Simulation summary

DFT-r2SCAN run on Sn₂PtNi₃La₄ (space group #8) finished: mean distance from Ni to its 9 nearest neighbours = 2.908 Å, mean distance from Pt to its 9 nearest neighbours = 2.952 Å